crystal & symmetry & case & method & remark & log₁₀ solubility of C (C/host atomic ratio) at 100 °C & log₁₀ solubility of C (C/host atomic ratio) at 400 °C & log₁₀ solubility of C (C/host atomic ratio) at 800 °C \\
\hline
NbN & P-6m2 & C at an interstitial site (C_i), host N forced off its site and replaced there by C, exposed to 1 bar CH4 + 1 bar H2, compound formation suppressed & RPBE on rescaled r2SCAN geometries & not checked against measurements & -74.0 & -38.6 & -21.9 \\
Os & P63/mmc & bound vacancy–carbon pair, equilibrium vacancies, 1 bar CH4 + 1 bar H2, compound formation excluded & r2SCAN+rVV10 on rescaled r2SCAN geometries & not checked against measurements & -70.3 & -36.3 & -20.2 \\
W & Pm-3n & bound vacancy–carbon pair, minimum-energy W site, vacancies in thermal equilibrium, CH4 and H2 each at 1 bar, with no compound allowed to form & PBEsol on rescaled r2SCAN geometries & not checked against measurements & -56.2 & -28.4 & -15.3 \\
TiB2 & P6/mmm & interstitial C, under 1 bar each of CH4 and H2, if no compound forms & PBEsol on rescaled r2SCAN geometries & not checked against measurements & -87.9 & -46.2 & -26.7 \\
Au & Fm-3m & bound vacancy–carbon pair, equilibrium vacancies, 1 bar CH4 + 1 bar H2, compound formation excluded & r²SCAN & not checked against measurements & -67.7 & -34.8 & -19.2 \\
ZrSi2 & Cmcm & C at an interstitial site (C_i), in 1 bar CH4 + 1 bar H2, provided no compound precipitates & PBEsol on rescaled r2SCAN geometries & not checked against measurements & -45.5 & -23.1 & -12.4 \\